First-principles data

Mn23Si6 (space group Fm-3m, #225), at 1.5 GPa by BEEF-vdW (remark: doubtful) -> density of states within about 0.4 eV of the Fermi level 1.002 states/eV per atom, spin polarisation near the Fermi level 7.76 %, largest spin moment on one atom 3.352 μB
strontium iron niobate (space group Fm-3m, #225) by HSE06 -> magnetic moment 0.50 μB per atom
Mg2CuAlTe4 (space group I-42m, #121) by PBEsol -> formation energy -0.53 eV per atom
PtCoSn (space group C2/m, #12) by PBEsol -> density 13.65 g/cm³, mean distance to the nearest neighbour 2.650 Å, lattice constant a 8.972 Å, lattice constant b 3.805 Å, lattice constant c 5.489 Å, β of the conventional cell 104.6 °
C24H16S2 (space group P21/c, #14) by r2SCAN+D3(BJ) (remark: doubtful: the cell isn't fully relaxed) -> hole mass (harmonic mean over directions) 2.409 m_e
CH7P7O4 (space group Pc, #7), at 4.5 GPa by rVV10 (remark: doubtful) -> electron effective mass 1.70 electron masses
KZnP (space group P-6m2, #187) by AFQMC -> cohesive energy 2.455 eV/atom
C2N4O4Se3 (space group C2/c, #15) by MACE-MPA-0 (machine-learned potential) (remark: doubtful: it includes the strain energy of another functional's geometry) -> formation energy 0.23 eV per atom
BaMgAg2Ta2O8 (space group P-3) by N12 -> electron effective mass 0.54 electron masses
Sc3RhGaAl2SnGe (space group Ima2, #46) by PET-MAD-S 1.6 (machine-learned potential) -> formation energy -0.82 eV per atom
V5Al2C3 (space group R-3m, #166) by HISS -> density of states within about 0.2 eV of the Fermi level 0.368 states/eV per atom
GeH3F2NOS (space group P-1, #2), at 0.5 GPa by HISS+SOC -> theoretical band gap 7.75 eV
Hf3Ti3CoSb2 (space group P-62m, #189), on the lattice of Hf3Zr3CoSb2 by HSE06 -> theoretical band gap 0.00 eV
Au2Pd2SnBi (space group Cmcm, #63) by PET-OMat-S (machine-learned potential) (remark: without LO-TO splitting) -> highest zone-center phonon 166 cm⁻¹
MnFeSe2 (space group P-4m2, #115), +3% uniaxial strain along [001], other dimensions held by TM -> magnetic moment 0.92 μB per atom
HfZrSnS3Se3 (space group Cm, #8), on the lattice of HfZrTiS3Se3 by rev-vdW-DF2 -> onset of strong absorption (10 per μm) 1.264 eV, reflectance at 589 nm 41.20 %, refractive index at 589 nm 3.674, refractive index at 193 nm 1.811, extinction coefficient at 193 nm 2.397